Simulation summary

Ir(CH2CHCH2)(CO)3(a) → Ir(CH2CCH2)(CO)3(a) + H(a) on the Ir(111) facet was studied in harmonic transition-state theory on RPBE//rev-vdW-DF2 (remark: a bond is so stretched that an adsorbate may be little more than its pieces; a ligand is bound by another atom than usual; the barrier may be far too high, as the path may not begin at the reactant's lowest pose; it probably has a faster way to split), where its log10 of the rate constant of the forward reaction in s⁻¹ at 200 °C equals 9.3, its log10 of the rate constant of the forward reaction in s⁻¹ at 300 °C equals 10.0 and its log10 of the rate constant of the forward reaction in s⁻¹ at 400 °C equals 10.6.
Within harmonic transition-state theory on r²SCAN+rVV10//rev-vdW-DF2, MoOCl2(a) → MoCl2(a) + O(a) on the Mo(111) facet (remark: the same calculation in rev-vdW-DF2 missed its lab check on barriers) is found to have a log10 of the rate constant of the forward reaction in s⁻¹ at 200 °C of 5.0, a log10 of the rate constant of the forward reaction in s⁻¹ at 300 °C of 6.5, a log10 of the rate constant of the forward reaction in s⁻¹ at 400 °C of 7.5 and a log10(k_rev/s⁻¹) at 300 °C, per site at unit coverages of 6.5.
the surface reaction RuOF_ads → RuO_ads + F_ads on Ru(0001) with 23.6 × 10¹⁴ cm⁻² of preadsorbed B (in-plane cell area 1.02 nm²) was studied in harmonic transition-state theory on RPBE//rev-vdW-DF2 (remark: a pose with a barely broken bond is lower; an adsorbed state may be short-lived; the layer has a lower arrangement that the search missed; the surface itself rearranges; the search may have missed a lower arrangement of the layer; only an estimate, as no saddle converged), where its log10 of the rate constant of the forward reaction in s⁻¹ at 200 °C equals 12.0, its log10 of the rate constant of the forward reaction in s⁻¹ at 300 °C equals 12.2 and its log10 of the rate constant of the forward reaction in s⁻¹ at 400 °C equals 12.2.
the surface step Rh(CH2CHCH2)* + O* → Rh* + CH2CHCH2O* on the Rh(111) surface was studied in harmonic transition-state theory on r²SCAN+rVV10//rev-vdW-DF2 (remark: the same calculation in rev-vdW-DF2 missed its lab check on barriers; the saddle is only one stage's, and another may be higher; DFT didn't follow the whole path; the slab's lower magnetic state isn't used), where its lg(kf/s⁻¹) at 200 °C, site-normalised, unit coverages equals -6.6, its lg(kf/s⁻¹) at 300 °C, site-normalised, unit coverages equals -3.3, its lg(kf/s⁻¹) at 400 °C, site-normalised, unit coverages equals -1.1 and its log10(k_rev/s⁻¹) at 300 °C, per site at unit coverages equals 5.3.
Mo(HI)(NH)* → Mo(NH)* + HI* on the Mo/N-terminated β-Mo2N(001) surface was studied in harmonic transition-state theory on r²SCAN+rVV10//rev-vdW-DF2 (remark: the same calculation in rev-vdW-DF2 missed its lab check on barriers), where its log10 of the rate constant of the forward reaction in s⁻¹ at 200 °C equals 8.5, its log10 of the rate constant of the forward reaction in s⁻¹ at 300 °C equals 9.3 and its log10 of the rate constant of the forward reaction in s⁻¹ at 400 °C equals 9.8.
the bond-breaking step that turns adsorbed CH3CHNCH3 into adsorbed CH3CNCH3 plus hydrogen adatom on Ni/Si-terminated NiSi(111) was studied in harmonic transition-state theory on r²SCAN+rVV10//rev-vdW-DF2 (remark: the same calculation in rev-vdW-DF2 missed its lab check on barriers), where its log10 of the rate constant of the forward reaction in s⁻¹ at 200 °C equals 7.8, its log10 of the rate constant of the forward reaction in s⁻¹ at 300 °C equals 8.8, its log10 of the rate constant of the forward reaction in s⁻¹ at 400 °C equals 9.5, its log10(k_rev/s⁻¹) at 300 °C, per site at unit coverages equals 6.3 and its common logarithm of the reaction probability per molecule striking the surface from the gas at 300 °C equals 0.0.
Within harmonic transition-state theory on optB88-vdW//rev-vdW-DF2, the Si3H8(a) + Cl(a) → SiH3SiH2SiH2(a) + HCl(a) step at the silicon-terminated (011) plane of the MnP-type phase of RhSi (indexed with b < a < c) (remark: the same calculation in rev-vdW-DF2 missed its lab check on barriers; only an estimate, as no saddle converged) is found to have a lg(kf/s⁻¹) at 200 °C, site-normalised, unit coverages of 2.0, a lg(kf/s⁻¹) at 300 °C, site-normalised, unit coverages of 4.2, a lg(kf/s⁻¹) at 400 °C, site-normalised, unit coverages of 5.7 and a log10(k_rev/s⁻¹) at 300 °C, per site at unit coverages of 5.2.
Within harmonic transition-state theory on RPBE//rev-vdW-DF2, the reaction MoH(Cp)* → MoH* + (Cp)* on Si-terminated Mo3Si(110) is found to have a log10 of the rate constant of the forward reaction in s⁻¹ at 200 °C of -13.0, a log10 of the rate constant of the forward reaction in s⁻¹ at 300 °C of -8.4, a log10 of the rate constant of the forward reaction in s⁻¹ at 400 °C of -5.1 and a log10(k_rev/s⁻¹) at 300 °C, per site at unit coverages of 8.9.
Within harmonic transition-state theory on RPBE//rev-vdW-DF2, the reaction SiH4* → SiH3* + H* on Si-terminated ZrSi2(021) (axes c < a < b) (remark: DFT didn't follow the whole path; the reactant is unbound in this method, so this means little) is found to have a log10 of the rate constant of the forward reaction in s⁻¹ at 200 °C of 9.3, a log10 of the rate constant of the forward reaction in s⁻¹ at 300 °C of 9.7 and a log10 of the rate constant of the forward reaction in s⁻¹ at 400 °C of 10.0.
Within harmonic transition-state theory on optB88-vdW//rev-vdW-DF2, the reaction Ti(N(CH3)2)2(NH3)* → Ti(N(CH3)2)(NH3)* + N(CH3)2* on N/Ti-terminated TiN(100) (remark: the same calculation in rev-vdW-DF2 missed its lab check on barriers; a lower path, on which other bonds change too, may exist) is found to have a log10 of the rate constant of the forward reaction in s⁻¹ at 200 °C of -4.6, a log10 of the rate constant of the forward reaction in s⁻¹ at 300 °C of -1.5, a log10 of the rate constant of the forward reaction in s⁻¹ at 400 °C of 0.7 and a log10(k_rev/s⁻¹) at 300 °C, per site at unit coverages of 8.3.
I atom transfer from adsorbed SiFI₃ to the Si-terminated CoSi₂(111) surface, leaving SiFI₂* was studied in harmonic transition-state theory on optB88-vdW//rev-vdW-DF2 (remark: the same calculation in rev-vdW-DF2 missed its lab check on barriers), where its log10 of the rate constant of the forward reaction in s⁻¹ at 200 °C equals 6.5, its log10 of the rate constant of the forward reaction in s⁻¹ at 300 °C equals 7.6, its log10 of the rate constant of the forward reaction in s⁻¹ at 400 °C equals 8.5, its log10(k_rev/s⁻¹) at 300 °C, per site at unit coverages equals -2.9 and its common logarithm of the reaction probability per molecule striking the surface from the gas at 300 °C equals -3.2.
SiHF3* dissociation to SiHF2* + F* over the hexagonal MoSi2(10-11) surface with Si termination was studied in harmonic transition-state theory on optB88-vdW//rev-vdW-DF2 (remark: the same calculation in rev-vdW-DF2 missed its lab check on barriers), where its log10 of the rate constant of the forward reaction in s⁻¹ at 200 °C equals 1.0, its log10 of the rate constant of the forward reaction in s⁻¹ at 300 °C equals 2.8, its log10 of the rate constant of the forward reaction in s⁻¹ at 400 °C equals 4.1 and its common logarithm of the reaction probability per molecule striking the surface from the gas at 300 °C equals -9.9.
Within harmonic transition-state theory on rev-vdW-DF2, the reaction Si(CH3)2(N(C(CH3)(NCH3))(CH3))* → Si(CH3)(N(C(CH3)(NCH3))(CH3))* + CH3* on Ni(111) (remark: this method missed its lab check on barriers) is found to have a log10 of the rate constant of the forward reaction in s⁻¹ at 200 °C of 5.2, a log10 of the rate constant of the forward reaction in s⁻¹ at 300 °C of 6.5, a log10 of the rate constant of the forward reaction in s⁻¹ at 400 °C of 7.4 and a log10(k_rev/s⁻¹) at 300 °C, per site at unit coverages of 5.7.
the cleavage of the acetylacetonate ligand from adsorbed Al(C2H5)2(acac) on Al/Ir-terminated IrAl(110) (both fragments remaining adsorbed) (acac: acetylacetonate) was studied in harmonic transition-state theory on rev-vdW-DF2 (remark: this method missed its lab check on barriers; a bond is so stretched that an adsorbate may be little more than its pieces; the barrier may be far too high, as the path may not begin at the reactant's lowest pose), where its log10 of the rate constant of the forward reaction in s⁻¹ at 200 °C equals 5.8, its log10 of the rate constant of the forward reaction in s⁻¹ at 300 °C equals 7.4 and its log10 of the rate constant of the forward reaction in s⁻¹ at 400 °C equals 8.6.
Within harmonic transition-state theory on r²SCAN+rVV10//rev-vdW-DF2, Ir(CH2CHCH2)2(CH2CCH2) dissociation into Ir(CH2CHCH2)2 and CH2CCH2 on the Si-terminated (011) surface of IrSi (lattice axes b < a < c) (remark: the same calculation in rev-vdW-DF2 missed its lab check on barriers; the barrier may be far too high, as the path may not begin at the reactant's lowest pose; no saddle was found on the path) is found to have a log10 of the rate constant of the forward reaction in s⁻¹ at 200 °C of 5.5, a log10 of the rate constant of the forward reaction in s⁻¹ at 300 °C of 7.1, a log10 of the rate constant of the forward reaction in s⁻¹ at 400 °C of 8.3 and a log10(k_rev/s⁻¹) at 300 °C, per site at unit coverages of 6.0.
Within harmonic transition-state theory on rev-vdW-DF2, the reaction star-C4* → CCC* + C* on Si-terminated C54-TiSi2(111) (star-C4: three bare carbon atoms around a fourth) (remark: this method missed its lab check on barriers; the surface itself rearranges) is found to have a log10 of the rate constant of the forward reaction in s⁻¹ at 200 °C of 3.1, a log10 of the rate constant of the forward reaction in s⁻¹ at 300 °C of 4.9, a log10 of the rate constant of the forward reaction in s⁻¹ at 400 °C of 6.2 and a log10(k_rev/s⁻¹) at 300 °C, per site at unit coverages of 3.5.
decomposition of adsorbed Al(CH3)Cl to adsorbed AlCl and adsorbed CH3 on the Co(0001) surface was studied in harmonic transition-state theory on optB88-vdW//rev-vdW-DF2 (remark: the same calculation in rev-vdW-DF2 missed its lab check on barriers; no saddle, as the path falls straight to the products), where its log10 of the rate constant of the forward reaction in s⁻¹ at 200 °C equals 8.7, its log10 of the rate constant of the forward reaction in s⁻¹ at 300 °C equals 9.2, its log10 of the rate constant of the forward reaction in s⁻¹ at 400 °C equals 9.5 and its log10(k_rev/s⁻¹) at 300 °C, per site at unit coverages equals 9.1.
Within harmonic transition-state theory on r²SCAN+rVV10//rev-vdW-DF2, the formation of adsorbed 1,3-cyclohexadiene and H* from cyclo[CH2CH2CH2CHCHCH]* on W(110) (chd: 1,3-cyclohexadiene) (remark: the same calculation in rev-vdW-DF2 missed its lab check on barriers) is found to have a log10 of the rate constant of the forward reaction in s⁻¹ at 200 °C of 11.1, a log10 of the rate constant of the forward reaction in s⁻¹ at 300 °C of 11.5, a log10 of the rate constant of the forward reaction in s⁻¹ at 400 °C of 11.7 and a log10(k_rev/s⁻¹) at 300 °C, per site at unit coverages of 5.0.
Within harmonic transition-state theory on optB88-vdW//rev-vdW-DF2, CH2CHC_ads → CHCHC_ads + H_ads on silicon-terminated TaSi2(10-12) (remark: the same calculation in rev-vdW-DF2 missed its lab check on barriers; the surface itself rearranges) is found to have a log10 of the rate constant of the forward reaction in s⁻¹ at 200 °C of 6.9, a log10 of the rate constant of the forward reaction in s⁻¹ at 300 °C of 7.9, a log10 of the rate constant of the forward reaction in s⁻¹ at 400 °C of 8.7 and a log10(k_rev/s⁻¹) at 300 °C, per site at unit coverages of 4.2.
the decomposition of adsorbed Al(iPr-amd)(C2H5) to adsorbed Al(C2H5) and adsorbed N,N'-diisopropylacetamidinate on the CoAl(110) surface terminated by both aluminum and cobalt (iPr-amd: N,N'-diisopropylacetamidinate) was studied in harmonic transition-state theory on r²SCAN+rVV10//rev-vdW-DF2 (remark: the same calculation in rev-vdW-DF2 missed its lab check on barriers; the slab's lower magnetic state isn't used), where its log10 of the rate constant of the forward reaction in s⁻¹ at 200 °C equals 8.3, its log10 of the rate constant of the forward reaction in s⁻¹ at 300 °C equals 8.7, its log10 of the rate constant of the forward reaction in s⁻¹ at 400 °C equals 9.1 and its log10(k_rev/s⁻¹) at 300 °C, per site at unit coverages equals 7.0.
Within harmonic transition-state theory on RPBE//rev-vdW-DF2, the reaction Al(N(CH3)2)* + H* → Al* + HN(CH3)2* on Al-terminated Al3Ta(110) (remark: a lower minimum lies just before the saddle) is found to have a lg(kf/s⁻¹) at 200 °C, site-normalised, unit coverages of 3.9, a lg(kf/s⁻¹) at 300 °C, site-normalised, unit coverages of 5.7 and a lg(kf/s⁻¹) at 400 °C, site-normalised, unit coverages of 7.0.